DFT results

tellurium-I, N_Te center
functional: r2SCAN+rVV10 with HSE06 band edges
remark: this method missed its lab check
highest stable charge: 0.00 e
lowest stable charge: -1 e

amorphous mixed oxide of indium, gallium and zinc in the atomic proportions 3:2:1, O atom (bonded to 3 In and 1 Ga at 2.00 to 2.20 Å), quenched structure 2, no defects
functional: LAK on r2SCAN geometries
remark: such values missed their lab check; a learned potential made the glass
quadrupole coupling C_Q of ¹⁷O: 1.89 MHz

the gas-phase dissociation AlCl(OH) → Al(OH) + Cl
functional: ωB97M-V//ωB97X-D3(BJ)
remark: not checked against measurements
bond dissociation energy at 0 K: 2.83 eV

β-ZrF₄(100) slab, reaction Zr* + F* + H2(g) → ZrH* + HF(g) at a top Zr atom (originally bonded to 6 F), 1.54 nm² supercell
functional: HSE06-D3(BJ)//r2SCAN+rVV10
remark: not checked against measurements
reaction energy of the ligand's uptake: 2.09 eV

diamond cubic silicon (space group Fd-3m, cubic), (V_Si + C_Si) complex, charge +1, spin 1/2, about C3v symmetry, nucleus: Si with 1 C at 1.91 Å and 3 Si at 2.38 to 2.41 Å, 1.91 Å from the atom with the most spin, mean of 3 alike
functional: HSE
remark: sensitive to the k-mesh; the isotropic part lacks core polarization
principal ²⁹Si hyperfine value (smallest in size): 33.0 MHz
principal ²⁹Si hyperfine value (middle in size): 33.7 MHz
principal ²⁹Si hyperfine value (largest in size): 35.8 MHz

cobalt disilicide (CoSi₂) (space group Fm-3m, cubic), suspended (111)-oriented film, 1.23 nm in thickness,, 12 atomic layers, Si termination top and bottom, bulk-truncated d12(Si–Co) = 0.77 Å, ordered Cl adatoms (8.2 nm⁻²) on the top face only
functional: r²SCAN
remark: not checked against measurements
adsorption energy per Cl atom (against ½ Cl2, negative if bound, without zero-point energy): -1.96 eV

reaction AlCpI* → AlI* + (Cp)* on Al-terminated γ-TiAl(110)
functional: optB88-vdW//rev-vdW-DF2
remark: this method puts whole depositions too far uphill
reaction energy (each species adsorbed separately): 0.19 eV

gas-phase reaction HfCp(NMe2)3 + NH3 → HfCp(NH2)(NMe2)2 + HNMe2
functional: ωB97M(2)//PBE0-D3(BJ)
remark: not checked against measurements; the barrier from the reactants' complex may be much higher
activation enthalpy at 298 K (one step, from separated reactants): 30.0 kJ/mol